{"formula": "a C dangling bond (backed by three Si) near the interface of SiO2 on the polar faces of 4H-SiC (model 3)", "case": "0.9 Å into the 4H-SiC from interface 2, the C face, (000-1), of 4H-SiC against SiO2", "xc": "DFT-HSE06", "remark": "one site in one model; this method failed its lab check", "transition level above valence band of 4H-SiC (0/-1) [eV]": 1.72}